crystal & space group & functional & result \\
\hline
CuSr3 & P63/mcm, No. 193 & r2SCAN+rVV10 & mean Bader charge (Sr) 0.71 e; mean Bader charge (Cu) -2.14 e \\
C18H10Br2Cl4N2 & P21/c, No. 14 & r2SCAN+rVV10 & mean Bader charge (C) 0.11 e; mean Bader charge (H) 0.15 e; mean Bader charge (N) -1.25 e; mean Bader charge (Br) -0.11 e; mean Bader charge (Cl) -0.20 e \\
Cu4GeLaP2 & P4/nmm, No. 129 & r2SCAN meta-GGA & mean Bader charge (La) 1.53 e; mean Bader charge (Cu) 0.11 e; mean Bader charge (Ge) -0.32 e; mean Bader charge (P) -0.83 e \\
C2GaGeTa4 & P-6m2, No. 187 & r2SCAN meta-GGA & mean Bader charge (Ta) 1.43 e; mean Bader charge (Ga) -0.73 e; mean Bader charge (Ge) -0.97 e; mean Bader charge (C) -2.01 e \\
KLiO8Ru2 & C2/m, No. 12 & r2SCAN meta-GGA & mean Bader charge (K) 0.90 e; mean Bader charge (Li) 0.92 e; mean Bader charge (Ru) 2.28 e; mean Bader charge (O) -0.80 e \\
C3LaY & I213, No. 199 & r2SCAN meta-GGA & mean Bader charge (La) 1.53 e; mean Bader charge (Y) 1.72 e; mean Bader charge (C) -1.08 e \\
AgLaSe2 & P21/c, No. 14 & r2SCAN+rVV10 & mean Bader charge (Ag) 0.22 e; mean Bader charge (La) 1.85 e; mean Bader charge (Se) -1.03 e \\
LaRb3Sc2Se6 & C2/m, No. 12 & r2SCAN+rVV10 & mean Bader charge (Rb) 0.78 e; mean Bader charge (La) 1.84 e; mean Bader charge (Sc) 1.83 e; mean Bader charge (Se) -1.31 e \\
SrMg2InSn & I4mm & r2SCAN meta-GGA & mean Bader charge (Sr) 1.39 e; mean Bader charge (Mg) 1.40 e; mean Bader charge (In) -1.99 e; mean Bader charge (Sn) -2.20 e \\
B2Co2Nb & P21/m, No. 11 & r2SCAN meta-GGA & mean Bader charge (Nb) 1.53 e; mean Bader charge (Co) -0.27 e; mean Bader charge (B) -0.49 e \\
In4MoRh5 & P4/mmm, No. 123 & r2SCAN meta-GGA & mean Bader charge (Mo) 0.80 e; mean Bader charge (Rh) -0.68 e; mean Bader charge (In) 0.65 e \\
C28H24N2O4S4 & P-1, No. 2 & r2SCAN+rVV10 & mean Bader charge (C) 0.19 e; mean Bader charge (H) 0.04 e; mean Bader charge (O) -1.20 e; mean Bader charge (N) -1.26 e; mean Bader charge (S) 0.30 e \\